DFT results

TiSnGe2Te2 [#99], uniaxial strain ε = +2.4% along [001] | PBEsol+DMFT | largest lasting moment of a d shell in the paramagnet: 0.115 μB | largest instantaneous moment of a d shell: 1.624 μB | mass enhancement of the quasiparticles: 1.071
Pt4VMnHf2 [#65] | PBEsol+DMFT | largest lasting moment of a d shell in the paramagnet: 3.604 μB | largest instantaneous moment of a d shell: 3.741 μB
NiZr3O [#63] | PBEsol+DMFT | largest lasting moment of a d shell in the paramagnet: 0.043 μB | largest instantaneous moment of a d shell: 1.060 μB | mass enhancement of the quasiparticles: 1.058
A15 IrMo3 | PBEsol+DMFT | largest lasting moment of a d shell in the paramagnet: 0.141 μB | largest instantaneous moment of a d shell: 1.770 μB | mass enhancement of the quasiparticles: 1.110
CuSc2O4 [#130] | PBEsol+DMFT (remark: not the ground state) | largest lasting moment of a d shell in the paramagnet: 0.762 μB | largest instantaneous moment of a d shell: 0.912 μB
PtV3Hf2 [#166] | PBEsol+DMFT | largest lasting moment of a d shell in the paramagnet: 0.246 μB | largest instantaneous moment of a d shell: 1.916 μB | mass enhancement of the quasiparticles: 1.257
HfTiP [P-62m] | PBEsol+DMFT | largest lasting moment of a d shell in the paramagnet: 0.190 μB | largest instantaneous moment of a d shell: 1.633 μB | mass enhancement of the quasiparticles: 1.130
CrPb2SbO6 [#12] | PBEsol+DMFT | largest lasting moment of a d shell in the paramagnet: 2.917 μB | largest instantaneous moment of a d shell: 3.055 μB
Ir6CoFe2 [#162], (0001) biaxial strain, ε = +1.5% | PBEsol+DMFT | largest lasting moment of a d shell in the paramagnet: 1.930 μB | largest instantaneous moment of a d shell: 2.453 μB
V3WN4 [#25] | PBEsol+DMFT | largest lasting moment of a d shell in the paramagnet: 0.099 μB | largest instantaneous moment of a d shell: 1.683 μB | mass enhancement of the quasiparticles: 1.204
SnMn2S4 [#65], shear strain of +1.5% between the [010] and [100] directions | PBEsol+DMFT | largest lasting moment of a d shell in the paramagnet: 4.777 μB | largest instantaneous moment of a d shell: 4.800 μB
SnAuCo [#139] | PBEsol+DMFT | largest lasting moment of a d shell in the paramagnet: 0.477 μB | largest instantaneous moment of a d shell: 1.475 μB | mass enhancement of the quasiparticles: 1.699
V2ZrC2 [#71], fixed ZrTa2C2 cell | PBEsol+DMFT | largest lasting moment of a d shell in the paramagnet: 0.181 μB | largest instantaneous moment of a d shell: 1.793 μB | mass enhancement of the quasiparticles: 1.227
GaFe3N [#221] | PBEsol+DMFT | largest lasting moment of a d shell in the paramagnet: 0.949 μB | largest instantaneous moment of a d shell: 1.959 μB | mass enhancement of the quasiparticles: 2.412
Ga2NiFe5 [#139], (100) biaxial strain, ε = -1% | PBEsol+DMFT | largest lasting moment of a d shell in the paramagnet: 1.866 μB | largest instantaneous moment of a d shell: 2.363 μB
MoGe2 [P6222] | PBEsol+DMFT | largest lasting moment of a d shell in the paramagnet: 0.069 μB | largest instantaneous moment of a d shell: 1.727 μB | mass enhancement of the quasiparticles: 1.075
Al5PtCo4 [#123] | PBEsol+DMFT | largest lasting moment of a d shell in the paramagnet: 0.151 μB | largest instantaneous moment of a d shell: 1.319 μB | mass enhancement of the quasiparticles: 1.331
VGe2I6 [#12] | PBEsol+DMFT | largest lasting moment of a d shell in the paramagnet: 3.005 μB | largest instantaneous moment of a d shell: 3.092 μB
VSi3C4 [#8] | PBEsol+DMFT | largest lasting moment of a d shell in the paramagnet: 0.581 μB | largest instantaneous moment of a d shell: 1.778 μB | mass enhancement of the quasiparticles: 1.483
NbWS4 [Amm2] | PBEsol+DMFT | largest lasting moment of a d shell in the paramagnet: 0.226 μB | largest instantaneous moment of a d shell: 1.688 μB | mass enhancement of the quasiparticles: 1.131
Pt2PdV [#123] | PBEsol+DMFT | largest lasting moment of a d shell in the paramagnet: 1.320 μB | largest instantaneous moment of a d shell: 2.206 μB | mass enhancement of the quasiparticles: 2.099
InMnAgS3 [#1], under biaxial strain of +2% in the (001) plane, other dimensions fixed | PBEsol+DMFT | largest lasting moment of a d shell in the paramagnet: 4.741 μB | largest instantaneous moment of a d shell: 4.769 μB
InZn2Nb3 [#123] | PBEsol+DMFT | largest lasting moment of a d shell in the paramagnet: 0.104 μB | largest instantaneous moment of a d shell: 1.757 μB | mass enhancement of the quasiparticles: 1.119
Sn2VS5Se [#156] | PBEsol+DMFT | largest lasting moment of a d shell in the paramagnet: 1.102 μB | largest instantaneous moment of a d shell: 2.003 μB | mass enhancement of the quasiparticles: 2.048